{"compound": "Sr3Rh3Sn", "space_group": "Cmcm, No. 63", "method": "r²SCAN", "ΔH_f [eV atom⁻¹]": -0.47}
{"compound": "Mg3In3Ga2", "space_group": "C2/m, No. 12", "method": "r²SCAN", "imaginary part of the interband dielectric function at 0.5 eV": 202, "imaginary part of the interband dielectric function at 0.75 eV": 132, "imaginary part of the interband dielectric function at 1 eV": 84, "imaginary part of the interband dielectric function at 1.25 eV": 55, "imaginary part of the interband dielectric function at 1.5 eV": 34, "imaginary part of the interband dielectric function at 2 eV": 17}
{"compound": "Rb2CdNpO6", "space_group": "Fm-3m, No. 225", "method": "r²SCAN", "average Bader volume of Rb [Å^3]": 22.1, "average Bader volume of Cd [Å^3]": 14.2, "average Bader volume of Np [Å^3]": 12.7, "average Bader volume of O [Å^3]": 14.2}
{"compound": "C9H16O", "space_group": "P3_1, No. 144", "method": "r²SCAN", "r2SCAN band gap before spin-orbit correction [eV]": 6.10}
{"compound": "Zr4SnC2Se", "space_group": "P-6m2, No. 187", "method": "r²SCAN", "ΔH_f [eV atom⁻¹]": -1.13}
{"compound": "Sr2Pt2Bi", "space_group": "C2/c, No. 15", "method": "r2SCAN+rVV10", "Fermi-level density of states g(E_F) in the presence of SOC [per eV per atom]": 0.49}
{"compound": "Ba4IrAg", "space_group": "C2/c, No. 15", "method": "r²SCAN", "average Bader volume of Ba [Å^3]": 39.2, "average Bader volume of Ir [Å^3]": 47.1, "average Bader volume of Ag [Å^3]": 53.8}
{"compound": "MoPd5", "space_group": "Cmmm", "method": "r²SCAN", "remark": "metallic, and in good metals electrons carry most of the heat", "bulk-to-shear modulus ratio": 2.40, "longitudinal elastic wave velocity (v_l) [km/s]": 5.15, "speed of sound (transverse waves) [km/s]": 2.67, "mean sound velocity v_m [km/s]": 2.98, "T_D [K]": 361, "κ_min [W m-1 K-1]": 0.96}
{"compound": "Zr2RhGa2", "space_group": "P4/mbm, No. 127", "method": "r²SCAN", "per-atom electron population of the occupied Ga(4p) states": 2.4, "barycentre of the filled part of the Ga 4p band referenced to the Fermi energy [eV]": -2.67}
{"compound": "CaLaCo4B4", "space_group": "P4/mmm, No. 123", "method": "r²SCAN", "real part ε_1 of the complex permittivity for 633 nm light": 0.00, "imaginary part of the dielectric function at 633 nm": 14}
{"compound": "Rb2TlNpF8", "space_group": "I-4m2", "method": "r2SCAN+U", "nearest-neighbour Np–F distance [Å]": 2.19, "nearest-neighbour Rb–F distance [Å]": 2.82, "nearest-neighbour Tl–F distance [Å]": 2.82}
{"compound": "LaRh", "space_group": "P6_3/mmc, No. 194", "method": "r²SCAN", "unscreened plasma frequency [eV]": 3.15, "rms band velocity at the Fermi level [×10⁵ m/s]": 5.40, "figure of merit ρ_0λ [×10⁻¹⁶ Ω m²]": 28.4, "ω_p,min [eV]": 3.09, "largest principal value of ω_p [eV]": 3.17, "product of bulk resistivity and mean free path (ρ_0λ) along the optimal axis [×10⁻¹⁶ Ω m²]": 27.8}
{"compound": "Ti4Co3Rh", "space_group": "R-3m, No. 166", "method": "r²SCAN", "Rh magnetic moment [μB]": 0.25}
{"compound": "TlAg5Te4", "space_group": "Immm, No. 71", "method": "r2SCAN+rVV10", "real part ε_1 of the complex permittivity for 633 nm light": 5.5, "imaginary part of the dielectric function at 633 nm": 5.6}
{"compound": "Ba2GaSnN", "space_group": "P2_1/m, No. 11", "method": "r2SCAN+rVV10", "real part ε_1 of the complex permittivity for 633 nm light": 6.4, "imaginary part of the dielectric function at 633 nm": 9.0}
{"compound": "MgTiPdPt", "space_group": "F-43m, No. 216", "method": "r²SCAN", "K_0 [GPa]": 157}